compound & space group & functional & result & experimental value \\
\hline
tetragonal Pt₂O₃Cl₂ & I4₁ & r2SCAN & density 7.20 g/cm³; energy above competing phases 76 meV/atom; cohesive energy 3.75 eV/atom & - \\
trigonal Y₂PtO₂ & P-3m1 & r2SCAN & density 7.91 g/cm³; energy above competing phases 189 meV/atom; cohesive energy 6.74 eV/atom & - \\
L12 TaIr₃ & - & r2SCAN & density 21.24 g/cm³; energy above competing phases -160 meV/atom; cohesive energy 8.08 eV/atom; states at Fermi level 0.28 per eV per atom & density = 20.6 g/cm³ (approximate) \\
cubic ZrOS & - & r2SCAN & density 4.94 g/cm³; energy above competing phases -31 meV/atom; cohesive energy 6.63 eV/atom & density = 4.87 g/cm³ (cubic) \\
rhombohedral KScO₂ & R-3m & r2SCAN & density 3.53 g/cm³; energy above competing phases -108 meV/atom; cohesive energy 5.66 eV/atom & density = 3.46 g/cm³ (α-NaFeO2 type, powder) \\
half-Heusler YNiBi & F-43m & r2SCAN & density 8.83 g/cm³; energy above competing phases -3 meV/atom; cohesive energy 4.44 eV/atom & - \\
MgNi2 & Fd-3m & r2SCAN & density 6.14 g/cm³; energy above competing phases -62 meV/atom; cohesive energy 3.83 eV/atom; states at Fermi level 0.80 per eV per atom & - \\
Na3ErCl6 & P-31c & r2SCAN+rVV10 & density 2.93 g/cm³; energy above competing phases 5 meV/atom & - \\
Na2ZnGeO4 & Pc & r2SCAN & density 3.89 g/cm³; energy above competing phases -20 meV/atom; cohesive energy 4.25 eV/atom & - \\
cubic Er₂Pt & Fm-3m & r2SCAN & density 11.37 g/cm³; energy above competing phases 72 meV/atom; states at Fermi level 0.67 per eV per atom & - \\
trigonal Cs₃Bi₂Cl₉ & P-3m1 & r2SCAN+rVV10 & density 4.08 g/cm³; energy above competing phases -10 meV/atom; cohesive energy 3.17 eV/atom & Cs3Bi2Cl9 (Pnma): density = 3.848 g/cm³ (298 K) \\
triclinic AgRe₃Se₅ & P-1 & r2SCAN+rVV10 & density 8.70 g/cm³; cohesive energy 4.86 eV/atom & - \\